DFT-r2SCAN gives Y2Ga2Al3 [C2/m] a partial DOS of Y 4d states at E_F per eV and Y atom of 0.70, a partial DOS of Ga 4s states at E_F per eV and Ga atom of 0.012, a partial DOS of Ga 4p states at E_F per eV and Ga atom of 0.28 and a partial DOS of Al 3p states at E_F per eV and Al atom of 0.18.
DFT-r2SCAN predicts that Ti3RhAl2C [Fd-3m] has a partial DOS of Ti 3d states at E_F per eV and Ti atom of 1.01, a partial DOS of Rh 4d states at E_F per eV and Rh atom of 0.19, a partial DOS of Al 3p states at E_F per eV and Al atom of 0.20 and a partial DOS of C 2p states at E_F per eV and C atom of 0.042.